[DFT (r2SCAN)] rutile SnO2 (space group P4_2/mnm), substitutional Al impurity at the Sn site, charge -1: on-site force constant of Al (softest direction) = 10.8 eV/Å², on-site force constant of Al (intermediate direction) = 12.5 eV/Å², on-site force constant of Al (stiffest direction) = 18.0 eV/Å²